First-principles data

Q: What does DD-RSH-CAM give for a H substitutional on Ge in zincblende Ge0.5Si0.5?
A: The transition level above valence band (0/-1) is 0.29 eV and the transition level below conduction band (0/-1) is 0.72 eV.

Q: What does HSE06-D3//r²SCAN+rVV10 give for pyridine adsorbed on fluorinated rutile SnO2(110), with 4.7 terminal F and 4.7 bridging F per nm² (coverage 0.78 per nm², intact) (remark: not checked against measurements; depends on the slab's thickness)?
A: The adsorption energy (negative if bound) is -1.20 eV.

Task: estimate the HSE06 result for interstitial H near the interface of SiO2 on Si(111) (5.3 Å into the amorphous SiO2 from interface 2, bonded to 1 O at charge +1, bonded to 1 Si at charge -1) (remark: one site in one model; this method missed its lab check).
Answer: transition level above valence band of Si (+1/-1) 1.12 eV, transition level below conduction band of Si (+1/-1) 0.01 eV, transition level above valence band of amorphous SiO2 (+1/-1) 4.70 eV and transition level below conduction band of amorphous SiO2 (+1/-1) 2.77 eV

Task: estimate the r2SCAN result for a Ga atom (bonded to 4 O; 2.65 Å from the defect) at interstitial H (charge +1; as a hydroxyl; nearest metals Ga at 2.4 Å, Ga at 2.4 Å, Zn at 2.4 Å, Ga at 2.7 Å and Zn at 2.8 Å) in amorphous phase of In-Ga-Zn-O with 1:2:1 cation stoichiometry (remark: not checked against measurements; a learned potential made the glass; without the cell's charged background, about 0.2 eV higher per unit of positive charge; with the core hole its sign may differ).
Answer: initial-state Ga 1s binding-energy shift (relative to its element's mean in the defect-free film) -0.06 eV and initial-state Ga 1s binding-energy shift (relative to the same atom without the defect) 0.12 eV

Q: What does PBE0-D3(BJ)//ωB97X-D3(BJ) give for the gas-phase dissociative electron attachment e⁻ + MoO2EtCl → MoO2Et + Cl⁻ (remark: not checked against measurements)?
A: The thermochemical threshold energy at 0 K is 0.75 eV.

Q: What does r²SCAN+rVV10 give for a Mo atom (bonded to 6 C, and to Mo of the surface) of intact adsorbed Mo(CO)6 on pristine molybdenum (110) substrate (surface concentration Γ = 0.89 nm⁻²) (remark: partly dissociated, with a bond stretched by over 18%)?
A: The shortest bond length Mo-C is 2.00 Å, the longest bond length Mo-C is 2.51 Å, the bond length Mo-Mo (to the surface) is 2.69 Å and the height above the adsorbate-free surface's top heavy atom is 2.3 Å.

Task: estimate the r2SCAN result for a Ga atom (with a share of the trapped electrons; neighbours O at 1.86, 1.89 and 1.91 Å; nearest metal Ga at 2.57 Å; 1.57 Å from the defect) at an O vacancy (charge 0; the missing O was bonded to 2 Ga and 1 Zn; nearest metals Ga at 1.4 Å, Ga at 1.6 Å, Zn at 2.2 Å, Ga at 3.3 Å and In at 3.3 Å) in a-InGaZnO4 (low density, 5.24 g/cc) (remark: not checked against measurements; a learned potential made the glass; with the core hole its sign may differ).
Answer: initial-state Ga 1s binding-energy shift (relative to its element's mean in the defect-free film) 0.10 eV and initial-state Ga 1s binding-energy shift (relative to the same atom without the defect) 0.25 eV

Task: estimate the r²SCAN with HSE06 band edges result for an As substitutional on O in hafnon (HfO4Si) (remark: an unsure finite-size correction; the host's gap may be too narrow; this method missed its lab check).
Answer: transition level above valence band (+5/+3) 2.51 eV and transition level below conduction band (+5/+3) 4.74 eV

Task: estimate the r²SCAN+rVV10 result for initially bare Ag(111), after adsorbing 4.6 Cl per nm² (0.86 nm² cell).
Answer: number of broken back bonds in the cell 0.0

Q: What does r²SCAN+rVV10 give for Be-doped wurtzite ZnO with Be on 25% of cation sites (σ = 0, Zn36Be12O48 SQS (one configuration), lowest path found for P reversal of 48 f.u., no constraint on the path)?
A: The volume per cation site (at the transition state) is 21.05 Å³, the c/a ratio (at the transition state) is 1.641 and the theoretical band gap (at the transition state) is 1.93 eV.

Q: What does PBEsol give for a homoepitaxial Ru adatom at the A step of Ru(0001) (square microfacet, Bi in every third edge site) (remark: the adatom is metastable, as it's lower once it enters or rearranges the surface; functionals disagree on its spin; the added element's arrangement is assumed)?
A: The distance to the nearest Ru atom (at the step's foot) is 2.45 Å, the Bader charge (at the step's foot) is -0.03 e and the magnitude of its Hirshfeld spin moment (at the step's foot) is 0.00 μB.

Task: estimate the r2SCAN result for a Ga atom (bonded to 4 O; 3.28 Å from the defect) at an O vacancy (charge 0; the missing O was bonded to 2 Ga and 1 Zn; nearest metals Ga at 1.4 Å, Zn at 1.8 Å, Ga at 2.1 Å, Ga at 3.3 Å and Zn at 3.3 Å) in non-crystalline Ga-Zn oxide of metal composition Ga:Zn = 1:1 (remark: not checked against measurements; a learned potential made the glass; with the core hole its sign may differ).
Answer: initial-state Ga 1s binding-energy shift (relative to its element's mean in the defect-free film) 0.07 eV and initial-state Ga 1s binding-energy shift (relative to the same atom without the defect) -0.11 eV